Calculated properties

Crystal; Space group; Case; Functional; Remark; Result
ZrO2 with the monoclinic P21/c structure and dual cation substitution by Sc (6.25%) and Ta (6.25%); -; zero pressure, one Zr28Sc2Ta2O64 SQS; r2SCAN+rVV10; -; "β angle 99.2 °; volume per cation site 34.72 Å3"
amorphous SiO2 with 4.1 OH per 100 Å² of surface; -; "reaction [C4H7O2]* + Mo(CO)6 → [C4H7O2]Mo(CO)5* + CO at a full inhibitor layer of butanoic acid (bound by nPrCOOH + OH* → C4H7O2* + H2O; 3.4 per nm²), less one molecule per cell,, 1.45 nm² supercell, gas pressure 10 Pa"; transition-state theory on r2SCAN+rVV10; "not checked against measurements; a higher saddle may lie on the way; an unconfirmed saddle; one patch of a glass that a learned potential made; the slab has a lower form; with estimated vibrations"; "Arrhenius E_a of the reaction from the adsorbed state at 250 °C 1.25 eV; log10 of the forward prefactor in s⁻¹ at 250 °C, with the adsorbed state as the initial state 13.1; log10(k/s⁻¹) from the adsorbed state at 250 °C 1.0; common logarithm of the rate coefficient for the reverse process (per second) at 250 °C 10.5; log10 of the reactive uptake coefficient at 250 °C -9.7"
IrSi; Pnma; free-standing 0.95 nm diameter [100] nanowire, 28 atoms per repeat, as Ir14Si14; DFT-r2SCAN; not checked against measurements; "per-atom excess energy E_exc vs. bulk (0 K) 0.790 eV atom⁻¹; excess energy normalized by the nominal surface area at 0 K 2.13 J m⁻²"
gas-phase dissociative ionization e⁻ + Ni(C2Me2)(CO)2 → Ni(CO)2 + MeC≡CMe⁺ + 2 e⁻; -; C2Me2: 2-butyne; r2SCAN-D4//ωB97X-D3(BJ); not checked against measurements; thermochemical threshold E_th(0 K) 10.83 eV
Zr-substituted Co(0001) with 25% Zr in the first atomic layer; -; -; RPBE; the added element's arrangement is assumed; electron work function 3.35 eV
decomposition of surface-bound C2H4 to surface-bound CH2CH and H on Rh(111) with 6.0 coadsorbed CH3C per nm²; -; slab cell with a surface area of 1.01 nm²; RPBE//rev-vdW-DF2; any barrier to entering the layer is left out; transition-state energy referenced to the vapour-phase reactant 0.98 eV
substitutional F at the O site in a-InGaZnO with In:Ga:Zn = 2:1:2; -; on O site, pre-defect bond distances 2.01 Å to Zn and 2.08/2.19/2.24 Å to In, E_C − E_F = 0, w.r.t. ½F2 and ½O2; HISS; "a learned potential made the glass; not checked against measurements; one site in one model"; E_form, charge state +1 -0.22 eV
Pt5ZnAs; P4/mmm, tetragonal; r2SCAN-relaxed structure; r2SCAN + spin-orbit coupling; -; "ρλ along the a axis at constant λ 16.3 ×10⁻¹⁶ Ω m²; ρ₀λ product along c (constant mean free path approximation) 17.9 ×10⁻¹⁶ Ω m²; resistivity × mean free path (constant MFP, based on direction-averaged conductivity) 16.8 ×10⁻¹⁶ Ω m²"
initially bare NiAl(110), after adsorbing 4.3 N per nm²; -; 0.92 nm² cell; r2SCAN+rVV10; "a rebuilt layer, which a real surface needn't reach; from a provisional projection"; "pre-modification mean ICOHP of the back bonds to Al that survive, at surface Ni that becomes bonded to 1 added N -1.55 eV; ICOHP_avg,after of retained Ni–Al back bonds for surface Ni coordinated by 1 added N -1.24 eV"
rutile SnO2; P4_2/mnm, tetragonal; tin–oxygen divacancy (V_Sn–V_O), charge -1, spin 1/2, about C1 symmetry, nucleus: Sn with 6 O at 2.02 to 2.08 Å, 2.07 Å from the atom with the most spin; r2SCAN on HSE06 geometries; the isotropic part lacks core polarization; "a_iso(¹¹⁹Sn) 246 MHz; anisotropic part (A∥ − a)/2 of the ¹¹⁹Sn hyperfine interaction 5.58 MHz"
Ir/HfN/Ir trilayer of fcc Ir(111) and rock-salt HfN(001), the HfN being 4 atomic planes thick; -; stack listed bottom to top, 5:3:5 surface unit cells, maximum strain 2.7%, twist between close-packed rows of successive crystals 14° then 14°, leads aligned; PBEsol + spin-orbit coupling + Landauer transport; "the same calculation in r2SCAN missed its lab check on sharp joins of pure metals; an idealized interface"; "AR 21.8 fΩ m²; average electron reflection coefficient 97.6 %; Landauer–Büttiker conductance per unit area 0.04480 ×10¹⁵ S/m²"
hydroxylated α-Al2O3(0001) surface with 15.3 bridging OH groups per nm²; -; "band of the O-H stretch of hydrogen-bonded OH bonded to two Al (the 2nd highest in wavenumber of 3 such; 3 modes per cell) at the reacting site after the step O-H* + MoF6 → O-MoF5* + HF, 1.4 nm² per periodic cell"; DFT-PBEsol; "such values missed their lab check in r2SCAN+rVV10; the product may have lower forms"; intensity-weighted average harmonic wavenumber 3613 1/cm
a-InGaZnO4 (low density, 5.24 g/cc); -; "O atom (neighbours Ga at 1.84 Å (which has 4 O), Zn at 1.88 Å (3 O), In at 2.15 Å (5 O); 2.98 Å from the defect) at an O vacancy (charge +2; the missing O was bonded to 1 In, 1 Ga and 1 Zn; nearest metals In at 2.2 Å, Zn at 2.2 Å, Ga at 2.8 Å, Zn at 3.1 Å and In at 3.5 Å), 1 eV line broadening, absolute energy scale set by the measured peak of ZnO"; LAK with a full core hole on r2SCAN geometries; "such values missed their lab check; a learned potential made the glass; includes a lasting rearrangement of the glass"; "onset energy of the oxygen K-edge NEXAFS spectrum at the 0.25 Mb level 531.78 eV; O K-edge XAS centroid (528–548 eV) 538.42 eV; X-ray absorption peak energy E_p (O K edge, 1st of 5 peaks) 533.1 eV; energy of the 2nd of 5 maxima in the oxygen K-edge X-ray absorption spectrum 536.2 eV; oxygen K-edge NEXAFS peak position (3rd peak out of 5) 539.8 eV; 4th peak energy in O K-XANES (of 5 peaks) 541.7 eV"
gas-phase reaction Co(CO)2(NO)(PEt3) → Co(CO)(NO)(PEt3) + CO; -; -; PBE0-D3(BJ); -; "interatomic distance from cobalt to the carbon atom of the leaving ligand in the reactant 1.774 Å; cumulative Wiberg-Mayer bond order of the leaving ligand to the remaining fragment 0.75; relaxed force constant of the breaking bond 264 N/m; QTAIM charge of the leaving ligand in the reactant -0.22 e; electronic dissociation energy to frozen fragments 194 kJ/mol"
gaseous Ir(C5Me5); -; name: (pentamethylcyclopentadienyl)iridium; binary-encounter-Bethe (BEB) theory on Hartree-Fock orbitals with an ωB97M-V threshold; "not checked against measurements; Hartree-Fock's electronic state may differ from DFT's; a ground state's spin is unsure"; "electron-impact total ionization cross section (TICS) at 50 eV 28.9 Å²; electron-impact total ionization cross section (TICS) at 70 eV 30.3 Å²; electron-impact total ionization cross section (TICS) at 100 eV 29.4 Å²; electron-impact total ionization cross section (TICS) at 200 eV 23.3 Å²; electron-impact total ionization cross section (TICS) at 500 eV 13.6 Å²; electron-impact total ionization cross section (TICS) at 1000 eV 8.27 Å²"
indium zinc oxide (amorphous, 1 In per 5 Zn); -; "Zn atom (bonded to 4 O; 3.97 Å from the defect) at interstitial H (charge -1; as a hydroxyl; nearest metals Zn at 2.4 Å, Zn at 2.5 Å, Zn at 2.5 Å, Zn at 2.5 Å and Zn at 2.6 Å)"; DFT-r2SCAN; "such values missed their lab check; a learned potential made the glass; it may ionize in a larger cell; metals trap two of the electrons, and in HSE06 such forms are almost never as stable as charge +1"; "⁶⁷Zn NMR quadrupolar coupling parameter C_Q 27.1 MHz; η_Q 0.67"